First-principles data

Formula	Theory	ZPE change on adsorption [eV]	q$_{Bader}$(ads) [e]	Work function shift on adsorption at 1 adsorbate per 1.41 nm² [eV]	Highest adsorbate normal-mode frequency (harmonic approximation) [cm^-1]
cyclo[CH$_2$CH$_2$CH$_2$CH$_2$CH$_2$CH$_2$CHCH] adsorbed on Al/Cu-terminated θ-CuAl$_2$(101)	rev-vdW-DF2	0.01	-0.06	-0.69	3030